DFT results

- La2Hf2O7 (Cmc21), start: HSE06: G0W0@HSE06 (with r2SCAN's spin-orbit coupling added) minimum direct G0W0 band gap with spin-orbit coupling (HSE06 starting point) 6.69 eV, excess of the smallest direct quasiparticle bandgap over the fundamental one in one-shot GW from HSE06, with spin–orbit interaction 0.00 eV